Compound & Symmetry & System & Method & Remark & Result \\
\hline
hexagonal SiC & P6$_{3}$mc & substitutional V on the Si site at the C core of the vacancy Frank partial, polytype 4H, Burgers vector b = 1/4[0001], line sense ⟨11-20⟩, fault lying in (0001), best core structure located, defects 12.3 Å apart along the core & HSE06 on r2SCAN geometries & not checked against measurements & thermodynamically stable defect charge state at the core, midgap Fermi level 0.00 e; equilibrium charge state q in the bulk for E$_{F}$ = E$_{VBM}$ + E$_{g}$/2 0.00 e; core-site defect level (+1/0) above bulk E$_{v}$ 0.83 eV; core-site defect level (0/-1) above bulk E$_{v}$ 1.64 eV; Fermi level above the bulk VBM at which the defect in the bulk changes between charge states +1 and 0 1.05 eV; Fermi level above the bulk VBM at which the defect in the bulk changes between charge states 0 and -1 1.96 eV \\
intermediate 1 in the scission of the Ge-O bond of GeO$_{2}$ (cluster model Ge(OH)$_{3}$-OGe(OH)$_{3}$) by H$_{3}$PO$_{4}$ in an aqueous medium & - & 2 further explicit waters, etchant at 1 mol/L, associative path; at this point: adduct & ωB97M-V/SMD//B3LYP-D4 & - & Wiberg bond index (WBI) for the Ge-O bond to the departing group 0.67; IAO partial charge of the central Ge 1.74 e; q$_{IAO}$(leaving O) -0.93 e \\
alpha-Al2O3 & R-3c & interstitial Cu, net spin 1 μB at charge 0 and 0 μB at charge -1, in a metastable form at charge -1 & HSE06 + one-dimensional multiphonon theory & one charge is never the lowest (negative U); such values missed their lab check badly, and real capture can be far faster & direct multiphonon electron capture cross-section at 300 K, charge state 0 2.7e-14 cm²; direct multiphonon electron capture cross-section at 150 K, charge state 0 2.4e-14 cm²; direct multiphonon electron capture cross-section at 450 K, charge state 0 3.1e-14 cm²; C$_{n}$ (300 K, direct multiphonon capture, defect charge q = 0 before capture) 5.2e-07 cm³/s; local Arrhenius activation energy of the electron-capture cross-section σ$_{n}$ at about 300 K, trap charge 0 before capture 0.01 eV \\
bromellite (BeO) & - & H$_{i}$–H$_{i}$ complex, charge 0, C3v symmetry, local vibrational mode: the 2nd highest of 3, mainly a rattling of the whole H2 molecule, 2-fold degenerate & r²SCAN & - & isotope shift of the harmonic frequency on replacing both H atoms of the defect with D -388.5 cm-1; harmonic isotopic frequency ratio ω_H/ω$_{D}$ (D substituted at both H sites of the defect) 1.351 \\
gaseous GeCl3(NEt2) & - & name: trichloro(diethylamino)germane & binary-encounter-Bethe (BEB) theory on G0W0 levels//ωB97X-D3(BJ) & not checked against measurements & incident electron energy at maximum ionization cross section 71 eV \\
a-InGaZnO$_{4}$ (6.9 OH/nm²) & - & band of the bend of OH bonded to Al, Ga and In (the lower in wavenumber of 2 such; one mode per cell) at the reacting site after the step O-H* + O-AlMe2* → (O)2AlMe* + CH4 (earlier: AlMe3 monomer binds at O-H and loses Me as CH4), slab model with a cell area of 1.2 nm² & rev-vdW-DF2 & not checked against measurements; one small patch, and a learned potential made the glass; the product may have lower forms & out-of-plane IR intensity per cell 1.9 km/mol \\
bare monoclinic HfO2(-111) & - & N atom (in C2H6N; bonded to 2 C, and to Hf of the surface) of the adsorbed product of the step Ta(NMe2)5 → Ta(NMe2)4* + NMe2*, coverage 0.76 per nm² & r2SCAN ΔSCF on r2SCAN+rVV10 geometries & not checked against measurements; the product may have lower forms & core-level N 1s binding-energy shift relative to N bonded to 2 C and Ta in gaseous Ta(NMe2)5, a mean over 5 such atoms -0.72 eV; ΔE$_{IS}$(N 1s) relative to N bonded to 2 C and Ta in gaseous Ta(NMe2)5, averaged over 5 such atoms 0.17 eV; screening part of the nitrogen 1s chemical shift, ref. N bound to 2 C and Ta in gaseous PDMAT, averaged over 5 such atoms -0.89 eV \\
luzonite Ga$_{0.75}$Al$_{0.25}$As & P$\bar{4}$3m & Ag$_{Ga}$, alloy with an ordered atomic arrangement & DD-RSH-CAM & - & nearest-neighbour Ag–As distance, charge state +1 2.58 Å; silver displacement from the lattice site in the +1 charge state 0.01 Å; nearest-neighbour Ag–As distance, charge state 0 2.52 Å; silver displacement from the lattice site in the 0 charge state 0.07 Å; nearest-neighbour Ag–As distance, charge state -1 2.52 Å; silver displacement from the lattice site in the -1 charge state 0.01 Å \\
an In vacancy near the interface of Al2O3 on cation-terminated In0.5Ga0.5As(001) & - & 6.4 Å into the In0.5Ga0.5As from interface 2, the lower cation-terminated (001) face of In0.5Ga0.5As against Al2O3, at a site bonded to 4 As & HSE & one site in one model; the defect moves or rebonds away from this site; this method missed its lab check & isotropic hyperfine coupling constant A$_{iso}$ of the 115In nucleus with the most spin density, charge state +2 2089.2 MHz \\
interstitial F in amorphous In-Ga-Zn oxide (In:Ga:Zn = 3:1:1) & - & at a site where it rests at charge -1 as a fluoride ion, with F bonded to In at 2.11 Å, In at 2.24 Å, Fermi level at the conduction band minimum, against ½F2 & HISS & a learned potential made the glass; not checked against measurements; one site in one model & formation energy of the defect in the -1 charge state -3.66 eV \\
cubic InAs & F$\bar{4}$3m & cleavage along the (100) plane, stepped fracture surface, lateral cell size 6.11 Å by 6.11 Å & r2SCAN+rVV10 on r2SCAN geometries & not checked against measurements; the clean faces are a reconstruction, which may need heat to form; may depend on the slab's thickness & relaxed cleavage energy (sum over both faces, most stable structure found in r2SCAN) 1.712 J/m² \\
Ni-site Mn at the (111) twin boundary in NiSi (MnP structure type) & - & 1 solute atom per 1.14 nm² & RPBE & not checked against measurements; the cut leaves faces that lie above the crystal's plain ones & change in Griffith work of interfacial separation per solute atom (Rice-Wang, negative if embrittling), solute at the energetically preferred site on either fracture surface 0.37 eV \\
reaction Ru(cod)(CO)3* + O* → Ru(cyclo[CCH2CH2CHCHCH2CH2CH])(CO)3* + OH* on Ru(0001) precovered with 7.5 O per nm² & - & 1.59 nm² cell, cod: 1,5-cyclooctadiene & harmonic transition-state theory on RPBE//rev-vdW-DF2 & a ligand is bound by another atom than usual; may be too fast, as any rise to the separated fragments isn't counted & log10 of the forward rate constant in s⁻¹ at 200 °C, per site at unit coverages -7.3; log10 of the forward rate constant in s⁻¹ at 300 °C, per site at unit coverages -3.7; log10 of the forward rate constant in s⁻¹ at 400 °C, per site at unit coverages -1.2 \\
(Sr, Nb) co-doped monoclinic ZrO$_{2}$ (P21/c) with 3.12% Sr and 6.25% Nb on the cation sites & - & zero external stress, random alloy modelled by one Zr$_{29}$Nb$_{2}$SrO$_{64}$ SQS & r²SCAN & not checked against measurements & shortest edge length of the pseudo-cubic unit cell 5.157 Å; length of the middle pseudocubic axis 5.233 Å; longest pseudocubic lattice parameter 5.330 Å \\
CdTe & - & V$_{Te}$, charge +2, atom: Te with 4 Cd at 2.76 to 2.88 Å, 4.7 Å from the defect & r²SCAN & - & ground-state partial charge on tellurium from Bader analysis -0.58 e; Δq$_{Bader}$(Te) relative to the pristine bulk 0.02 e \\
wurtzite GaN & P63mc & In on Ga's site next to Mn on Ga's site, charge +1, spin 3/2, about C1 symmetry, nucleus: Ga with 4 N at 1.92 to 1.95 Å, 3.26 Å from the atom with the most spin & HSE & the isotropic part lacks core polarization & smallest-magnitude principal value of the ⁶⁹Ga hyperfine tensor 23.9 MHz; ⁶⁹Ga A-tensor eigenvalue of intermediate magnitude 24.4 MHz; gallium-69 hyperfine parameter along the principal axis of strongest coupling 30.0 MHz \\
ZnSe & - & P$_{Zn}$, 1E20 defects/cc, defect charge +1, free-carrier scattering off & HSE06 (partly with r2SCAN force constants) + T-matrix and Boltzmann transport & the same calculation in r2SCAN missed its lab check on dopants that give free carriers; the defect's scattering is probably a little low; from a small supercell, whose images affect the defect strongly; rough, as an atom is too loosely held to be harmonic & average rate of phonon scattering by defects at 0.5 THz 57 ns⁻¹; average rate of phonon scattering by defects at 1 THz 120 ns⁻¹; average rate of phonon scattering by defects at 1.5 THz 71 ns⁻¹; average rate of phonon scattering by defects at 2 THz 53 ns⁻¹; average rate of phonon scattering by defects at 3 THz 49 ns⁻¹ \\
Al3Zr & I4/mmm & free-standing 0.79 nm diameter [110] nanowire, D023 structure, 16 atoms per repeat, as Al12Zr4, 300 K, current along the wire & r²SCAN & not checked against measurements; magnetic here, unlike the bulk, perhaps spuriously; another spin state competes & G$_{ball}$ (ΔE$_{F}$ = -0.2 eV) 3.71 G₀; G$_{ball}$ (ΔE$_{F}$ = -0.1 eV) 2.72 G₀; G$_{ball}$ (ΔE$_{F}$ = +0.1 eV) 3.58 G₀; G$_{ball}$ (ΔE$_{F}$ = +0.2 eV) 4.01 G₀ \\
Ga vacancy near the HfO$_{2}$/GaN(0001) interface & - & 1.6 Å into GaN from interface 2, N-polarity (000$\bar{1}$) face of GaN touching HfO$_{2}$, 4 bonds to N & HSE & one site in one model; a metastable level; the defect moves or rebonds away from this site; includes a wider rearrangement of the stack; not converged with the cell's size; this method missed its lab check & (+4/+3) charge transition level above the VBM of GaN 1.28 eV; thermodynamic transition level (+4/+3), energy below the conduction band edge of GaN 1.93 eV; trap energy E$_{T}$ − E$_{V}$ for the +4/+3 transition, with respect to the a-HfO$_{2}$ valence band 1.95 eV; (+4/+3) charge transition level below the CBM of amorphous HfO$_{2}$ 3.61 eV \\
clean Ge(100)-p(2×2) buckled-dimer surface after addition of 1.6 O atoms per nm² & - & recoil ejection of Ge from the surface, kick along the outward normal to Ge, 3 Ge-Ge and 2 Ge-O bonds to the surface, 0.82 Å below the highest atom, 1.28 nm² cell at 0 K & PBEsol on r2SCAN geometries & the same calculation in r2SCAN missed its lab check on differences between elements' cohesive energies & unrelaxed removal energy of neutral Ge (all atoms fixed) 7.86 eV \\
the reaction cyclo[C(CH3)(SiI2)CHCHCHCH]* → (MeCp)* + SiI2* on Sc/Si-terminated ScSi(010) (axes c < a < b) & - & - & harmonic transition-state theory on rev-vdW-DF2 & this method missed its lab check on barriers; a pose with a barely broken bond is lower; the path may rise further; only an estimate, as no saddle converged; a reactant or product has no intact minimum; further bonds break past the saddle & log₁₀ of the forward rate constant k$_{f}$ (s⁻¹) at 200 °C 8.4; log₁₀ of the forward rate constant k$_{f}$ (s⁻¹) at 300 °C 8.9; log₁₀ of the forward rate constant k$_{f}$ (s⁻¹) at 400 °C 9.3 \\
zinc-blende AlAs & F-43m & vacancy of As next to interstitial H, charge +2, C3v symmetry, local vibrational mode: the 2nd highest of 3, a bend or wag of H across its bond to Al, 2-fold degenerate & HSE06 at r2SCAN's lattice & - & vibrational wavenumber in the harmonic approximation using a cell with 64 sites and a single k point 549 cm-1 \\
bare Rh(111) surface & - & N atom (in C2H6N; bonded to 2 C, and to 2 Rh of the surface) of the adsorbed product of the step SiMe3* → SiMe2* + Me* (earlier: SiMe3(NMe2) dissociates at its bond to NMe2), at a coverage of 1.01/nm² & r2SCAN ΔSCF on r2SCAN+rVV10 geometries & its lab check passed, but had no case like this; the product may have lower forms & binding energy of the N 1s photoemission line (zero at the Fermi level, calibrated using one measured line) 398.38 eV \\
the reaction SiHCl3* → SiHCl2* + Cl* on Si-terminated CoSi2(111) precovered with 1.3 iPr-amd per nm² & - & 1.49 nm² cell, iPr-amd: N,N'-diisopropylacetamidinate & harmonic transition-state theory on rev-vdW-DF2 & this method missed its lab check on clean surfaces' barriers & log₁₀ of the forward rate constant k$_{f}$ (s⁻¹) at 200 °C 2.1; log₁₀ of the forward rate constant k$_{f}$ (s⁻¹) at 300 °C 3.8; log₁₀ of the forward rate constant k$_{f}$ (s⁻¹) at 400 °C 5.0; log₁₀(k_−1/s⁻¹), reverse step, per site with θ = 1 for each reacting adsorbate, T = 300 °C -4.4; log₁₀ of the reaction probability per gas-surface collision at 300 °C, without blocking by the layer -9.0 \\
hexagonal HfB$_{2}$ & P6/mmm & Ir in solid solution, chemical-potential range limited by precipitation of the pure elements or by vacancies forming spontaneously, without other compounds as competing phases & r²SCAN & not checked against measurements; may not be converged with the cell's size; this route is in doubt & equilibrium activation energy for diffusion by the interstitial mechanism, relative to its most stable site (Hf-rich limit) 9.49 eV; equilibrium activation energy for diffusion by the interstitial mechanism, relative to its most stable site (B-rich limit) 10.24 eV \\
m-ZrO$_{2}$ & - & Os$_{Zr}$, charge -1, spin 1/2, about C1 symmetry, nucleus: O with 3 Zr at 2.09 to 2.15 Å, 2.74 Å from the atom with the most spin & HSE & - & atomic p spin population ρ$_{p}$ (PAW sphere) 0.028 electrons \\
surface reaction H$_{2}$O_ad → OH_ad + H_ad on Si-terminated Mo$_{3}$Si(110) in the presence of 17.7 coadsorbed O per nm² & - & periodic surface cell of 1.35 square nanometres & RPBE//rev-vdW-DF2 & the layer has a lower arrangement that the search missed; the barrier may be far too high, as the path may not begin at the reactant's lowest pose; the surface itself rearranges; counts from the reactant's rearranged layer; the top may be too high, as its layer is in a higher form than the reactant's; may include a further rebuilding of the surface; only an estimate, as no saddle converged & E$_{TS}$ relative to the gas-phase reactant 1.52 eV; E$_{TS}$(covered) − E$_{TS}$(clean), both relative to the gas phase 0.76 eV \\
adsorbate-free β-Ga$_{2}$O$_{3}$(010) & - & C atom (in C2H5; bonded to 2 H and C, and to Ga of the surface) of reacted ZnEt2 (split into C2H5Zn (on Ga and O) and C2H5 (on Ga)), at a coverage of 0.73/nm² & r2SCAN ΔSCF on r2SCAN+rVV10 geometries & its lab check passed, but had no case like this; the surface is metastable, as it has a lower form; other products may be lower & C 1s binding energy (referenced to the vacuum level of the adsorbate-free surface, calibrated to one measured line) 289.47 eV \\
amorphous oxide with a metal composition of In:Ga:Zn = 1:2:1 & - & O atom (bonded to 1 In and 3 Ga; 2.67 Å from the defect) at an O vacancy (charge 0; the missing O was bonded to 1 In and 3 Ga; nearest metals Ga at 1.4 Å, In at 2.0 Å, Ga at 2.3 Å, Ga at 2.6 Å and Ga at 3.5 Å) & r²SCAN & not checked against measurements; a learned potential made the glass; with the core hole its sign may differ & initial-state oxygen 1s core-electron binding energy minus its mean value in the film without defects 0.58 eV; O 1s BE shift (initial state only, same atom, defective minus pristine) 0.18 eV \\
rutile TiO2 & P42/mnm & Ru on Ti's site, charge 0, spin 1, about D2h symmetry, nucleus: Ru with 6 O at 1.94 to 2.00 Å, part of the defect and with the most spin & HSE & not checked against measurements & ¹⁰¹Ru nuclear quadrupole coupling constant e²qQ/h 157 MHz; asymmetry parameter η 0.34 \\
CH3CH2I adsorbed on Ir(111) precovered with 2.9 PF3 per nm² & - & 1.03 nm² cell & rev-vdW-DF2 & - & minimum adsorbate–surface I–Ir distance 2.66 Å; intra-adsorbate C–H bond length 1.10 Å; d(C–C) in the adsorbate 1.51 Å; intra-adsorbate C–I bond length 2.21 Å \\
bare wurtzite ZnO(10$\bar{1}$0) & - & band of the antisymmetric Zn-O stretch of O bonded to Mo and three Zn (mixed with the antisymmetric Mo-O stretch of O bonded to Mo and three Zn; the higher in wavenumber of 2 such; one mode per cell) at the reacting site after the step MoO2Cl2 → MoO2Cl* + Cl*, slab model with a cell area of 1.3 nm² & GGA-PBEsol & the product may have lower forms & mean bond distance of the stretching bonds 2.035 Å \\